Simulation summary

| crystal | space group | system | method | remark | result |
|---|---|---|---|---|---|
| gaseous Mo(acac)3 | - | acac: acetylacetonate | PBE0-D3(BJ) | - | dipole moment 0.03 D; HOMO energy -4.91 eV; computed HOMO-LUMO gap 3.22 eV; zero-point energy 890.7 kJ/mol; standard entropy at 298 K 716 J/(mol K) |
| gas-phase reaction WCl5(OiPr) → WCl4(OiPr) + Cl | - | - | a collision-limit estimate on PBE0-D3(BJ) | not checked against measurements | log10 of an upper bound on the high-pressure rate constant in s⁻¹ (200 °C) -8.0; log10 of an upper bound on the high-pressure rate constant in s⁻¹ (300 °C) -3.7; log10 of an upper bound on the high-pressure rate constant in s⁻¹ (400 °C) -0.6 |
| decomposition of surface-bound CH3CH(CH3)OH to surface-bound CH3CH(CH2)OH and hydrogen adatom on Co(0001) | - | - | RPBE//rev-vdW-DF2 | - | activation barrier from the adsorbed reactant 1.17 eV; energy of the transition state relative to the gas-phase reactant 1.25 eV |
| non-crystalline Ga-Zn oxide of metal composition Ga:Zn = 2:1 | - | Zn atom (bonded to 4 O at 1.91 to 2.02 Å), quenched sample no. 2, free of defects | r²SCAN | such values missed their lab check; a learned potential made the glass | quadrupole coupling C_Q of ⁶⁷Zn 21.1 MHz; field-gradient asymmetry η 0.17 |
| nitrogen vacancy (V_N) in the vicinity of the Si3N4/Si(001) interface | - | distance to interface 2 = 3.3 Å, in a-Si3N4, Si coordination number 3 | HISS | one site in one model; shallow levels aren't counted | stable charge with the Fermi level at the VBM of Si 0.00 e; stable charge with the Fermi level at the CBM of Si -1 e |
| [Ga(C6H5N3)(H2O)5]³⁺ dissolved in water | - | octahedral, singlet, ligand bound by 1 ring N, protonated at ring N; ligand, in any protonation state: benzotriazole | ωB97M-V/SMD//B3LYP-D4 with no outer waters | - | HOMO energy -9.573 eV; LUMO energy (may be a diffuse state) -0.122 eV; continuum solvation energy -1769.4 kJ/mol; dipole moment (about the center of mass) 17.92 D |
| Ru(0001)-(2×2) with 0.25 ML of O in hcp sites | - | surface O atom (bonded to Ru, and to Si of the adsorbate; 0.8 Å above the adsorbate-free surface's top heavy atom) beside reacted SiH3Cl (split into ClHSi (on O and Ru) and 2 × H (on Ru)), θ = 0.99 nm⁻² | r2SCAN+rVV10 | other products may be lower | bond length O-Ru 2.04 Å; bond length O-Si (to the adsorbate) 1.62 Å |
| α-cristobalite SiO2(101) with 4.9 single silanols per nm² | - | Br atom (bonded to Ti; one of 4 alike) of intact adsorbed TiBr4, coverage 0.61 per nm² | PBEsol ΔSCF on r2SCAN+rVV10 geometries | not checked against measurements | core-level Br 3d5/2 binding-energy shift (relative to Br bonded to Ti in gaseous TiBr4) -1.14 eV |
| OH on Se's site in free-standing monolayer 1T-HfSe2 | - | - | HSE | a carrier spreads over the cell; such sites, shapes and spins missed their lab check | net spin moment (charge 0) 1 μB |
| an O vacancy in amorphous InGaZnO4 (cooled at 3 K/ps) | - | mean over sites | r2SCAN + transition-state theory | a learned potential made the glass; not checked against measurements | log10 of the lowest-barrier hop's rate per second (charge +2, the vacancy moves, at 100 °C) 4.2; log10 of the lowest-barrier hop's rate per second (charge +2, the vacancy moves, at 250 °C) 6.7; log10 of the lowest-barrier hop's rate per second (charge +2, the vacancy moves, at 400 °C) 8.1 |
| gaseous SiMe3(tBu) | - | name: (tert-butyl)trimethylsilane | ωB97M-V//ωB97X-D3(BJ) | - | C 2p share of the orbital emptied by vertical ionization 61 %; H 1s share of the orbital emptied by vertical ionization 19 %; Si 3p share of the orbital emptied by vertical ionization 16 %; root-mean-square radius of the orbital emptied by vertical ionization 2.0 Å |
| β-gallium(III) oxide | C2/m, #12 | nitrogen in an interstitial position, μ_tot(q = 0) = 1 μB, μ_tot(q = -1) = 0 μB, q = -1 in a metastable atomic configuration | HSE | such energies were too low in their lab check | vertical photoionization energy (electron release from charge -1) 1.80 eV |
| the fcc Cu(001) / Ru-terminated CsCl-type RuAl(001) junction | - | listed from the bottom up, matched at 13:10 surface cells, strained by up to 1.7%, each crystal's close-packed rows turned from the last one's by 15° | GGA-PBEsol | the same calculation in r2SCAN missed its lab check; an idealized interface; a layer is distorted or partly rebuilt; a lower structure may exist | work of adhesion (between the lower Cu and the upper RuAl) 3.66 J/m² |
| Al/Co-terminated CoAl(110) with adsorbed CH2CN | - | - | rev-vdW-DF2 | - | C-N bond length within the adsorbate 1.34 Å |
| gaseous MoFCl | - | name: chlorofluoromolybdenum | ωB97M-V without VV10//ωB97X-D3(BJ) | - | dipole moment 2.57 D |
| otherwise Cl-covered Ge(001)-2×1 | - | reaction Cl* + H* → HCl(g) (recombinative desorption) at the two atoms of one dimer (Ge-Cl and Ge-H), 2.56 nm² cell | HSE06-D3(BJ)//r2SCAN+rVV10 with a ωB97M-V cluster correction | r2SCAN+rVV10 missed its lab check on barriers | activation barrier 1.83 eV; reverse barrier (from the adsorbed products) 0.37 eV; overall barrier (largest rise from any state to a later one, desorption included) 1.99 eV |
| amorphous In-Zn oxide (In:Zn = 1:2) | - | O atom (of a hydroxyl; neighbours Zn at 2.00 Å (which has 4 O), In at 2.17 Å (6 O), In at 2.24 Å (6 O); H at 1.020 Å; 1.02 Å from the defect) at interstitial H (charge +1; as a hydroxyl; nearest metals Zn at 2.3 Å, Zn at 2.4 Å, In at 2.4 Å, Zn at 2.4 Å and In at 2.8 Å) | r²SCAN | such values missed their lab check; a learned potential made the glass; the sign means little, as η is near 1 | quadrupole coupling C_Q of ¹⁷O -3.23 MHz; field-gradient asymmetry η 0.85 |
| bare (110)-oriented tungsten surface | - | S atom (in C2H5S; bonded to C, and to 3 W of the surface) of the adsorbed product of the step EtSH → SEt* + H* (EtSH dissociates at a bond to H), θ = 0.88 nm⁻² | r2SCAN ΔSCF on r2SCAN+rVV10 geometries | not checked against measurements; the product may have lower forms | core-level S 2p3/2 binding-energy shift (relative to S bonded to H and C in gaseous EtSH, after adding the adsorbate-free surface's work function) -1.37 eV; initial-state part of the S 2p3/2 shift (relative to S bonded to H and C in gaseous EtSH, after adding the adsorbate-free surface's work function) 2.30 eV; final-state (screening) part of the S 2p3/2 shift (relative to S bonded to H and C in gaseous EtSH, after adding the adsorbate-free surface's work function) -3.67 eV |
| Cu (copper) | Fm-3m, #225 | freestanding 0.88-nm-thick (110)-oriented thin film, 7 monolayers, 300 K, transport along [1-10], projected onto atomic spheres | r²SCAN | - | share of the ballistic conductance (layer 1 from the top) 14.2 %; share of the ballistic conductance (layer 2 from the top) 14.0 %; share of the ballistic conductance (layer 3 from the top) 15.2 %; share of the ballistic conductance (layer 4 from the top) 13.2 %; share of the ballistic conductance (layer 5 from the top) 15.1 %; share of the ballistic conductance (layer 6 from the top) 14.0 % |
| monoclinic Hf0.5Zr0.5O2, space group P21/c, doped with calcium (6.25% of cation sites) and containing 3.12% compensating oxygen vacancies | - | fully relaxed Hf15Zr15Ca2O62 supercell, one special quasi-random structure | DFT-LDA | not checked against measurements | mean optical permittivity 4.99 |
| pristine monoclinic HfO2(-111) | - | Cl atom (bonded to Hf, and to Hf of the surface; one of 2 alike) of intact adsorbed HfCl4, θ = 0.76 nm⁻² | PBEsol ΔSCF on r2SCAN+rVV10 geometries | not checked against measurements; partly dissociated, with a bond stretched by over 18% | core-level Cl 2p3/2 binding-energy shift (relative to Cl bonded to Hf in gaseous HfCl4) -2.33 eV |
| clean (0001)-oriented α-Al2O3 slab | - | etch step (*F)2(*O)3AlF → the surface without it + AlF3(g) (AlF3 leaving; once the site has reacted with 3 HF), in-plane supercell area: 1.37 nm2 | ωB97M-V//r2SCAN+rVV10 | not checked against measurements; it's only for a move to another site; other bonds change too | reaction energy (to the adsorbed products, before desorption) 1.29 eV |
| reaction of adsorbed Mo(NH)F6 with adsorbed H to produce adsorbed Mo(NH)F5 and HF on the Mo/N-terminated (001) surface of β-Mo2N | - | - | rev-vdW-DF2 | this method puts whole depositions too far uphill | reaction energy (each species adsorbed separately) 0.05 eV |
| wurtzite-type GaN with calcium substituted on 8.33% and zirconium on 8.33% of the cation sites | - | (0001) film, -2% epitaxial strain, one Ga40Ca4Zr4N48 SQS supercell | r2SCAN+rVV10 | not checked against measurements | lattice constant a 3.201 Å; lattice constant c 5.304 Å |